[r2SCAN] Ta₂RuPd₆ (space group C2/m, monoclinic): ε_1 at 633 nm = 1.9, imaginary part of the dielectric function at 633 nm = 26
[r2SCAN] SrCuZn₃ (space group Cmcm, orthorhombic): ε_1 at 633 nm = -17, imaginary part of the dielectric function at 633 nm = 15
[r2SCAN] Ba₂AgAu₄Ga₃ (space group P4̄m2, tetragonal): ε_1 at 633 nm = -8.7, imaginary part of the dielectric function at 633 nm = 17
[r2SCAN] Mg5AgGa2 (space group Pbam): ε_1 at 633 nm = -29, imaginary part of the dielectric function at 633 nm = 24
[r2SCAN] PdCuAl₃ (space group P3m1, trigonal): ε_1 at 633 nm = 6.1, imaginary part of the dielectric function at 633 nm = 18
[r2SCAN] ZnGa₄Al (space group C2/c, monoclinic): ε_1 at 633 nm = -49, imaginary part of the dielectric function at 633 nm = 28
[r2SCAN] Y₄ScS₄ (space group I4/m, tetragonal): ε_1 at 633 nm = -8.8, imaginary part of the dielectric function at 633 nm = 7.9
[r2SCAN] Zr₃Rh₂CuAl₃ (space group P6̄2m, hexagonal): ε_1 at 633 nm = 2.0, imaginary part of the dielectric function at 633 nm = 26
[r2SCAN] Zr₂Zn (space group Cmcm, orthorhombic): ε_1 at 633 nm = -3.3, imaginary part of the dielectric function at 633 nm = 21
[r2SCAN] La₃Mg₄Ge₄ (space group Immm, orthorhombic): ε_1 at 633 nm = 9.9, imaginary part of the dielectric function at 633 nm = 14
[r2SCAN] Ti₂PdPt₂ (space group P4/mbm, tetragonal): ε_1 at 633 nm = 6.0, imaginary part of the dielectric function at 633 nm = 22
[r2SCAN] Nd₂Cu₂Cd (space group P4/mbm, tetragonal): ε_1 at 633 nm = -3.5, imaginary part of the dielectric function at 633 nm = 12
[r2SCAN] CaLaPt₂ (space group Amm2, orthorhombic): ε_1 at 633 nm = 4.6, imaginary part of the dielectric function at 633 nm = 17
[r2SCAN] LaIrPtIn₅ (space group Imm2, orthorhombic): ε_1 at 633 nm = -2.0, imaginary part of the dielectric function at 633 nm = 21
[r2SCAN] A15 Nb3Sn (space group Pm-3n): ε_1 at 633 nm = 0.25, imaginary part of the dielectric function at 633 nm = 27
[r2SCAN] Ba₂In₃Ga₄Sn (space group P4̄m2, tetragonal): ε_1 at 633 nm = -1.2, imaginary part of the dielectric function at 633 nm = 25
[r2SCAN] SrPd₂Ga₃ (space group Cmcm, orthorhombic): ε_1 at 633 nm = -0.69, imaginary part of the dielectric function at 633 nm = 19
[r2SCAN] Ti₂Co₂Ir₂ZnIn (space group P4̄m2, tetragonal): ε_1 at 633 nm = 19, imaginary part of the dielectric function at 633 nm = 21
[r2SCAN] Pd2SnSb (space group Pbcm): ε_1 at 633 nm = -12, imaginary part of the dielectric function at 633 nm = 15
[r2SCAN] Pt6Ga2B (space group Fm-3m): ε_1 at 633 nm = 5.6, imaginary part of the dielectric function at 633 nm = 46
[r2SCAN] Chevrel phase HoMo₆Se₈: ε_1 at 633 nm = 22, imaginary part of the dielectric function at 633 nm = 11
[r2SCAN] LaTiAlGe₂ (space group I4̄m2, tetragonal): ε_1 at 633 nm = 1.9, imaginary part of the dielectric function at 633 nm = 22
[r2SCAN] thulium (Tm) (space group R3̄m, rhombohedral): ε_1 at 633 nm = -1.5, imaginary part of the dielectric function at 633 nm = 20
[r2SCAN] Ag2Zn3Al3 (space group C2/m): ε_1 at 633 nm = -17, imaginary part of the dielectric function at 633 nm = 29
[r2SCAN] Mn₂Ru₄GaGe (space group R3̄m, rhombohedral): ε_1 at 633 nm = 9.3, imaginary part of the dielectric function at 633 nm = 27
[r2SCAN+rVV10] La₈Ge₃SbTe₄ (space group R3̄m, rhombohedral): ε_1 at 633 nm = 7.1, imaginary part of the dielectric function at 633 nm = 7.4
[r2SCAN] Rh₂CuZn₃ (space group Cmmm, orthorhombic): ε_1 at 633 nm = -3.3, imaginary part of the dielectric function at 633 nm = 19
[r2SCAN] HfTiRh₂ (space group P4/mmm, tetragonal): ε_1 at 633 nm = 1.8, imaginary part of the dielectric function at 633 nm = 17
[r2SCAN] CaPdIn₄ (space group Pmma, orthorhombic): ε_1 at 633 nm = -19, imaginary part of the dielectric function at 633 nm = 29
[r2SCAN] Y₂Pt₂Au (space group P4/mbm, tetragonal): ε_1 at 633 nm = -1.9, imaginary part of the dielectric function at 633 nm = 12
[r2SCAN] ScPd₄Zn₃ (space group R3̄m, rhombohedral): ε_1 at 633 nm = -2.6, imaginary part of the dielectric function at 633 nm = 15
[r2SCAN] Ni₃CuGe (space group Cmcm, orthorhombic): ε_1 at 633 nm = -5.5, imaginary part of the dielectric function at 633 nm = 16